Simulation summary

According to ωB97M-V//ωB97X-D3(BJ), the gas-phase dissociation PH(tBu)⁻ → PH + tBu⁻ (remark: not checked against measurements) has a dissociation energy at 0 K of 3.85 eV.
At the HSE06 level, a Mo substitutional on Hf in monoclinic hafnium oxide in P2₁/c, monoclinic (net spin 2 μB at charge -2 and 1 μB at charge -3) (remark: one charge is never the lowest (negative U)) shows a mass-weighted displacement ΔQ between the charge states (-2/-3) of 4.78 amu^½ Å and a largest displacement of an atom between the charge states (-2/-3) of 0.40 Å.
According to r²SCAN+rVV10//rev-vdW-DF2, adsorbed SiCl₂ on Ir(111) (remark: the same calculation in rev-vdW-DF2 missed its lab check on binding energies) has a harmonic free energy of adsorption at 10 Pa (200 °C) of -2.84 eV, a harmonic free energy of adsorption at 10 Pa (300 °C) of -2.58 eV and a harmonic free energy of adsorption at 10 Pa (400 °C) of -2.32 eV.
According to r²SCAN-D4/SMD//B3LYP-D4, the aqueous reaction SiH2(CH3)(SiH2OH) + H2O2 → SiH2(CH3)(OSiH2OH) + H2O (undissociated molecules at 1 mol/L in pure water, no explicit solvent) (remark: checked against only a few measurements) has a Gibbs energy of reaction at 25 °C of -538.4 kJ/mol.
According to transition-state theory on ωB97M-V//r²SCAN+rVV10, the reaction H2(g) + CH3* → H* + CH4(g) (exchange with a surface group; the molecule's H atom bonds to the surface group's C atom, and the rest of the molecule stays on the surface) at a surface Ga atom on otherwise clean GaP(001)-2×4 with mixed dimers (a neighbouring P bears H, 2.36 nm² cell) (remark: not checked against measurements) has a log10 of the rate of crossing the barrier in s⁻¹ (from the gas at 1 Torr, per free site, 400 °C) of -9.3, a log10 of the rate of crossing the barrier in s⁻¹ (from the gas at 1 Torr, per free site, 550 °C) of -6.9 and a log10 of the rate of crossing the barrier in s⁻¹ (from the gas at 1 Torr, per free site, 700 °C) of -5.2.
According to LDA, wurtzite-structure Al₀.₆₇Sc₀.₃₃N with 8.33% of its cation sites occupied by In (stress-free, one quasi-random Al28Sc16In4N48 cell) (remark: not checked against measurements) has a lattice constant a of 3.272 Å and a lattice constant c of 5.006 Å.
According to LAK on r²SCAN geometries, a Zn atom (bonded to 4 O; 3.57 Å from the defect) at interstitial H (charge +1; as a hydroxyl; nearest metals In at 2.5 Å, In at 2.7 Å, In at 2.7 Å, In at 2.9 Å and Ga at 2.9 Å) in non-crystalline In–Ga–Zn oxide with [In]:[Ga]:[Zn] = 3:2:1 (remark: such values missed their lab check; a learned potential made the glass) has a quadrupole coupling C_Q of ⁶⁷Zn of 21.5 MHz.
According to transition-state theory on HSE06-D3(BJ)//r²SCAN+rVV10, the reaction O-H* + MoO2Cl2 → O-MoO2Cl* + HCl at a full inhibitor layer of butylphosphonic acid (bound by BuPO3H2 + OH* → PC4H10O3* + H2O; 4.5 per nm²) on hydroxylated ZrO₂(1̄11) in the monoclinic phase, with 4.5 bridging OH/nm² (1.33 nm² cell, gas at 10 Pa) (remark: not checked against measurements; from a constrained structure, not a true saddle; the final products' energy is unknown; the reference layer relaxed to a lower form; with estimated vibrations) has a log10 of the net rate per site in s⁻¹, ignoring competing reactions (250 °C) of -30.6, a log10 of the net rate per site in s⁻¹, ignoring competing reactions (400 °C) of -24.1 and a log10 of the net rate per site in s⁻¹, ignoring competing reactions (550 °C) of -20.0.
According to r²SCAN+rVV10//rev-vdW-DF2, solid Ru(C5F5)(C5H5) (C5F5 has SMILES Fc1c(F)c(F)[c-](F)c1F) (molecular crystal, space group P21/m, 2 formula units per primitive cell, hypothetical packing copied from the Fe analogue) (remark: the same calculation in rev-vdW-DF2 missed its lab check on differences between like compounds) has a static sublimation energy (no vibrations) of 95.9 kJ/mol and a sublimation enthalpy at 298 K of 90.3 kJ/mol.
At the HSE06 level, an As-on-Ga antisite defect next to a vacant Ga site in zinc blende gallium arsenide in F4̄3m, cubic (in its lowest form at each charge) shows a change in formation energy at a hydrostatic volume change of -1.5% (charge 0) of -97 meV, a change in formation energy at a hydrostatic volume change of +1.5% (charge 0) of 76 meV, a change in formation energy at -2% biaxial strain in the (001) plane in the most favourable orientation (charge 0) of -239 meV, a change in formation energy at +2% biaxial strain in the (001) plane in the most favourable orientation (charge 0) of 72 meV, a change in formation energy at -1% strain under uniaxial stress along [110] in the most favourable orientation (charge 0) of -71 meV and a change in formation energy at +1% strain under uniaxial stress along [110] in the most favourable orientation (charge 0) of 2 meV.
According to r²SCAN + defect scattering theory, a Zn substitutional on Al in copper dialuminide in I4/mcm, tetragonal (remark: not checked against measurements) has a residual resistivity in the dilute limit (averaged over directions) of 0.798 μΩ cm per at.%, a residual resistivity in the dilute limit (along a) of 0.833 μΩ cm per at.% and a residual resistivity in the dilute limit (along c) of 0.727 μΩ cm per at.%.
At the harmonic transition-state theory on RPBE//rev-vdW-DF2 level, SiCl₄(a) → SiCl₃(a) + Cl(a) on CoSi(100)-Co/Si (remark: the reactant is unbound in this method, so this means little) shows a log10 of the forward rate constant in s⁻¹ (200 °C) of 4.1, a log10 of the forward rate constant in s⁻¹ (300 °C) of 5.6 and a log10 of the forward rate constant in s⁻¹ (400 °C) of 6.6.